Computed values

Sc5Al3N8 (space group P4mm), neutral Al vacancy (site 2 of 2), 32-atom cell, from the pure elements
functional: HSE
remark: doubtful: it includes the strain energy of another functional's geometry
E_form: 8.7 eV

Sb2Te5, neutral Va_Sb in a sheet, supercell size: 35 atoms, chemical potential limit: Sb-rich
functional: GGA-PBEsol
E_form: 1.1 eV

Cd3ZnS4 (space group Amm2), neutral Cd vacancy (site 1 of 2), 32-atom cell, from the pure elements
functional: AM05
remark: doubtful: it includes the strain energy of another functional's geometry
E_form: 3.9 eV

barite (BaSO4), neutral Va_S, supercell size: 48 atoms, reference: pure elements
functional: HSE
remark: doubtful: it includes the strain energy of another functional's geometry
E_form: 14.8 eV

Y8CoIn3 (space group P63mc), neutral Co-on-In antisite, 24-atom cell, from the pure elements
functional: HSE
remark: doubtful: it includes the strain energy of another functional's geometry
E_form: 2.7 eV

monoclinic KH3Cu2Se2O10 (space group C2/m), neutral Va_H (2-fold site), supercell size: 36 atoms, reference: pure elements
functional: r²SCAN
E_form: 2.5 eV

trigonal ordered Mg0.125Cd0.125Zn0.75O (space group P3m1), neutral Mg_Zn (site 1 of 2), supercell size: 32 atoms, reference: pure elements
functional: GGA-PBEsol
E_form: -2.4 eV

tetragonal Ni3AgAl4 (space group P4/mmm), neutral Va_Ni (site 2 of 2), supercell size: 32 atoms, reference: pure elements
functional: GGA-PBEsol
E_form: 1.2 eV